Calculated properties

## GaSb/InₓGa₁₋ₓSb (x = 0.25) heterostructure, strained to GaSb (110)
HSE06+SOC results
electron barrier from the first layer into the second: -0.0714 eV
hole barrier from the first layer into the second: -0.0935 eV
calculated first layer's gap: 0.593 eV
calculated second layer's gap: 0.428 eV

## CuAl3P2Se2 in P-4m2
DD-r2SCANH with spin-orbit coupling results
calculated band gap: 2.05 eV

## bilayer with ZrS₂ on top of PtTeSe
r2SCAN+rVV10 results
binding energy: 14.5 meV/Å²
spacing: 3.32 Å
interface dipole: 0.0632 eV

## bilayer with BN on top of BiI₃
r2SCAN+rVV10 with HSE06 band edges results
electron barrier from the lower sheet into the upper: 3.59 eV

## C2/m TiO(001) on Fddd TiSi2(001)
r2SCAN+rVV10 results
work of separation: 2.66 J/m²
shortest distance across: 2.11 Å
contact potential: -0.747 eV

## Ti₅Si₃/Si(110) contact, with Sn segregation
r2SCAN with HSE06 band edges results
remark: this method failed a lab check: a barrier's change on adding atoms
electron barrier: 0.217 eV
hole barrier: 0.902 eV

## SiO₂(110) [I4̄2d]/NaLuS₂(101̄4) [R3̄m] heterojunction, coincidence cell 2
r2SCAN+rVV10 with HSE06 band edges results
valence offset (film less substrate): -3.00 eV
conduction offset (film less substrate): 1.58 eV

## PrHg(110) [Pm3̄m] on top of Cu₃NbSe₄(110) [P4̄3m]
r2SCAN+rVV10 results
remark: this method failed a lab check: work of separation
work of separation: 1.31 J/m²

## P63mc Ru7B3(0001) on P21/m Ir4Si5(100)
r2SCAN+rVV10 results
work of separation: 4.23 J/m²
shortest distance across: 2.30 Å
contact potential: 0.0464 eV

## WC(101̄0) [P6̄m2] on top of As₂O₅(100) [P2₁2₁2₁]
r2SCAN+rVV10 results
shortest distance across: 1.31 Å
interface dipole: -0.668 eV

## P63/mmc Re(10-11) on P-3c1 Mg4Ta2O9(0001)
r2SCAN+rVV10 with HSE06 band edges results
remark: this method failed a lab check: a barrier's change between two metals on one substrate
electron barrier: 1.91 eV
hole barrier: 3.98 eV

## Pt(111) [Fm3̄m]/Cu₂ZnGeSe₄(103) [I4̄2m], coincidence cell 2
r2SCAN+rVV10 with HSE06 band edges results
remark: this method failed a lab check: a barrier's change between two metals on one substrate
electron barrier: 0.0429 eV
hole barrier: 0.752 eV

## NbRu(101) [P4/mmm] on top of W(100) [Im3̄m], coincidence cell 3
r2SCAN+rVV10 results
work of separation: 5.18 J/m²
shortest distance across: 2.59 Å
contact potential: 0.0561 eV

## Fm-3m CoSi2(111) on Pnma InSbS3(001)
r2SCAN+rVV10 results
remark: this method failed a lab check: work of separation
work of separation: 1.00 J/m²

## I41/a BaWO4(001) on Pnma CaSnO3(010)
r2SCAN+rVV10 with HSE06 band edges results
valence offset (film less substrate): -1.13 eV
conduction offset (film less substrate): 0.874 eV

## Pt(111) deposited on SnO₂(100)
r2SCAN+rVV10 with HSE06 band edges results
electron barrier: 0.495 eV